beta-Hg (space group I4/mmm)
functional: vdW-DF-cx
crystallographic density Dx: 13.54 g/cm3
electronic DOS g(EF): 0.214 per eV per atom
experiment: density 14.77 g/cm³ (β (tetragonal), 72 K, calculated from lattice constants)

Mg2CdAs2 (space group Ibca)
functional: r2SCAN
crystallographic density Dx: 4.25 g/cm3
E_hull (compound itself excluded from the hull): 9 meV per atom
energy of cohesion: 2.63 eV atom⁻¹